Simulation summary

[GGA-PBEsol] BaN₆ (barium diazide) (space group P2₁/m, No. 11), (010) face, 6.5 Å film: surface energy = 0.32 J/m2
[WC] Rb8K4AsP3 (space group Imm2) (remark: doubtful: it includes the strain energy of another functional's geometry): energy of mixing from Rb2KAs and Rb2KP in the P63/mmc structure = 0.699 meV/atom
[MS-B86bl] Sc₃NiC₄ (space group Immm, No. 71), (100) face, 8.5 Å film: density of states within about 0.2 eV of the Fermi level = 0.415 states/eV per atom
[HSE06] SrIr₂In₂ (space group P4/nmm, No. 129), (100) face, 6.7 Å film: work function = 3.64 eV